bare Cu(111) versus amorphous SiO2 with 4.1 OH per nm², initial uptake of MoOF4 with no inhibitor, precursor at 10 Pa | transition-state theory on r²SCAN+rVV10 (no better than guessing on published processes) (remark: this method missed its lab check on sticking probabilities; first steps on ideal surfaces, not a film's selectivity; one patch of a glass that a learned potential made; the limits are for a further step that takes 1 s or no time; the slab has a lower form; this approach missed its lab check on selectivity; uptake on Cu(111) may be too low) | lower bound on log10 of the ratio of uptake rates, Cu(111) to SiO₂, at 250 °C -9.2 | lower bound on log10 of the ratio of uptake rates, Cu(111) to SiO₂, at 400 °C -10.3 | lower bound on log10 of the ratio of uptake rates, Cu(111) to SiO₂, at 550 °C -10.5 | upper limit of log10 of the uptake rate on Cu(111) over that on SiO₂ at 250 °C 0.0 | upper limit of log10 of the uptake rate on Cu(111) over that on SiO₂ at 400 °C 0.3 | upper limit of log10 of the uptake rate on Cu(111) over that on SiO₂ at 550 °C 0.6